Simulation summary

formula  system  functional  remark  result
shorted metal-ferroelectric-metal structure of Pca2_1 HfO2(001) with W(110) as top and bottom electrodes  10 cation planes thick, bcc W strained to fit the film, abrupt single-domain model, polarization counted from cubic fluorite, at the interface that the polarization points away from  r2SCAN+rVV10  not checked against measurements  areal density of O(film)–W(electrode) contacts 19.1 per nm²; minimum distance between O in the film and W in the electrode 2.06 angstrom; average contact length d_avg from oxygen in the film to tungsten in the electrode 2.18 angstrom; areal density of Hf(film)–W(electrode) contacts 28.0 per nm²; minimum distance between Hf in the film and W in the electrode 2.92 angstrom; average contact length d_avg from hafnium in the film to tungsten in the electrode 3.43 angstrom
shorted metal-ferroelectric-metal structure of Pca2_1 Hf0.5Zr0.5O2(001) with W(110) as top and bottom electrodes  8 cation planes thick, ordered alloy, bcc W strained to fit the film, single domain, polarization counted from cubic fluorite, with Ge in place of all the outermost cations at its top interface, polarized away from the top interface, at the interface that the polarization points away from  r2SCAN+rVV10  not checked against measurements; an interface reacted; the film reconstructed here  areal density of O(film)–W(electrode) contacts 22.7 per nm²; minimum distance between O in the film and W in the electrode 1.98 angstrom; average contact length d_avg from oxygen in the film to tungsten in the electrode 2.08 angstrom; areal density of Ge(film)–W(electrode) contacts 16.4 per nm²; minimum distance between Ge in the film and W in the electrode 2.59 angstrom; average contact length d_avg from germanium in the film to tungsten in the electrode 2.93 angstrom